DFT results

GGA-PBEsol gives Lu₂Sc₂N₂O₃ [Cm, No. 8] a harmonic average of the effective mass of holes over crystal directions of 2.522 mₑ, a Voigt–Reuss–Hill shear modulus of 70.37 GPa, an E_VRH of 181.1 GPa, a maximum zone-centre phonon frequency ω_max of the modelled cell of 732.1 cm-1, an excess enthalpy over a mechanical mixture of C2/m Lu₄N₂O₃ and C2/m Sc₄N₂O₃ of 12.66 meV per atom and a polycrystalline Poisson's ratio ν (Hill average) of 0.286. TASK predicts that Mg₂LaNbO₆ [I4/m, No. 87] (remark: doubtful) has a harmonic average of the effective mass of holes over crystal directions of 1.413 mₑ. r²SCAN+D3(BJ) predicts that TaTe₂H [R3m, No. 160] has a harmonic average of the effective mass of holes over crystal directions of 1.125 mₑ. GGA-PBEsol gives ordered CaMg₂Te₂.₅S₀.₅ [C2/m, No. 12] a harmonic average of the effective mass of holes over crystal directions of 0.327 mₑ, a Voigt–Reuss–Hill shear modulus of 28.79 GPa, an E_VRH of 72.16 GPa, a maximum zone-centre phonon frequency ω_max of the modelled cell of 286.8 cm-1, an excess enthalpy over a mechanical mixture of P3̄m1 CaMg₂S₃ and P3̄m1 CaMg₂Te₃ of 49.59 meV per atom and a polycrystalline Poisson's ratio ν (Hill average) of 0.253.